crystal  space group  case  theory  remark  net spin moment of the cell [μB]  largest spin moment on one atom [μB]
Ga6InP3As4  R3m  Fe-on-Ga substitution (site 1 of 6), sublattice concentration 1/18  DFT-PBEsol  doubtful: it relaxed to a cell whose proportions differ from the given one's by over 8%  3.769  2.853